Computed values

| formula | space group | system | functional | remark | result |
|---|---|---|---|---|---|
| Sr3Al2O6 | I4/mmm, #139 | +2.4% biaxial strain in the (100) plane | PBEsol+D3(BJ) | - | me* 0.52 m_0 |
| Zr2MoGe2Si4 | C2, #5 | at 6 GPa | GGA-PBEsol | - | volume per atom 15.1 A^3/atom |
| TlNiAlF6 | P312 | +1.2% biaxial strain in the (0001) plane | HSE06 | doubtful: two programs disagree under PBEsol | computed band gap Eg 5.85 eV |
| PuIr2Si2 | P4/nmm, #129 | +2.25% uniaxial strain along [110], other dimensions held | GGA-PBEsol | not the ground state | electronic DOS in a window of about ±0.2 eV centered on the Fermi energy 2.153 states/eV per atom; spin polarization ratio near the Fermi energy 76.61 %; maximum atom-resolved spin moment 4.794 μB; strain energy 7.059 meV per atom; uniaxial tensile stress (negative in compression) 5.770 GPa |
| RbHSe | P21/m | - | BEEF-vdW | - | lowest zone-centre optic mode frequency (negative when imaginary) 31.50 cm-1 |
| SrNiPdGaSi | Pma2, #28 | - | r²SCAN | - | volume per atom 17.9 A^3/atom |
| Pd2Pb | P63/mmc | - | GGA-PBEsol | - | incompressibility 142 GPa |
| Mn2S3 | R-3c, #167 | at 1.5 GPa | HSE06 | - | maximum atom-resolved spin moment 3.435 μB |
| ScGa2AlN4 | Pm, #6 | +4.5% shear strain between [100] and [010] | GLLB-SC | - | me* 0.29 m_0 |
| HfTaGe | P4/nmm | - | GGA-PBEsol | - | E_f -0.61 eV/atom |
| K4AuI2Cl | P-1, #2 | - | r²SCAN | doubtful | directional harmonic mean hole mass ⟨1/mh*⟩⁻¹ 2.100 m_0 |
| TaNb2Co2Al7 | Cm, #8 | -0.75% uniaxial strain along [010] | r²SCAN | - | electronic DOS in a window of about ±0.4 eV centered on the Fermi energy 0.611 states/eV per atom; strain energy 0.863 meV per atom; uniaxial tensile stress (negative in compression) -2.330 GPa |